Formula  Case  Functional  Remark  Result
regular Ge-Ge bond with added NH near the interface of nitrided GeO2 on Ge(001)  z = 1.1 Å into Ge, with z = 0 at interface 2  HSE  one site in one model; a metastable level; a lower structure may be missing; a nearby site is lower; a lower state of another sort isn't counted; its rebonding leaves an atom further out short of a bond; this method missed its lab check  transition level above valence band of Ge (+2/+1) 0.17 eV
missing Ge atom close to the Al<sub>2</sub>O<sub>3</sub>/Ge(001) heterointerface  Ge region, 3.3 Å from its upper (001) boundary with Al<sub>2</sub>O<sub>3</sub> (interface no. 1), 4 Ge in the site's first coordination shell  TASK  one site in one model; one charge is only metastable; not converged with the cell's size; the same calculation in HSE06 missed its lab check  transition level above valence band of Ge (-3/-4) 1.01 eV
H_i in the interfacial region of HfO<sub>2</sub> on Ge(001)  5.3 Å into the Ge from interface 2, lower (001) face of Ge against HfO<sub>2</sub>, bonded to 2 Ge at charge +1 and to 1 Ge at charge -1  TASK  one site in one model; its depth differs with its charge; the same calculation in HSE06 missed its lab check  transition level above valence band of Ge (+1/-1) 0.56 eV